AuTlI4 in C2/m, #12 by hybrid DFT (HSE06) → calculated Eg^dir 1.751 eV, median of the energy distribution of optical transitions 5.488 eV
NbIr in P2/m, #10 by DFT (LDA) (remark: doubtful: it includes the strain energy of another functional's geometry) → formation energy from the elements -0.52 eV atom⁻¹
Ta3W3Mo2 in Immm, #71, +1.2% uniaxial strain along [001] by hybrid DFT (HSE06) → density of states N(E) averaged over approximately EF ± 0.2 eV 0.434 states/eV per atom, energy difference ΔE with respect to the unstrained lattice 1.958 meV per atom, uniaxial stress (tension positive) 3.358 GPa
KGaC2O6 in R-3 by hybrid DFT (HSE06) → calculated bandgap energy 5.87 eV
Ba2AgLiTe2F2 in P-4m2, #115, +4.5% shear strain between [001] and [100] by hybrid DFT (HSE06) → calculated bandgap energy 2.92 eV
Rh3IrAl4 in P4/mmm, #123 by hybrid DFT (HSE06) → calculated bandgap energy 0.00 eV
SrN6 in P21/m, #11 by hybrid DFT (HSE06) → calculated Eg^dir 5.167 eV
Rb2Na2Pb4SbAs3 in Cm, +2% biaxial strain in the (001) plane by hybrid DFT (HSE06) (remark: doubtful) → effective mass of electrons 0.24 m_e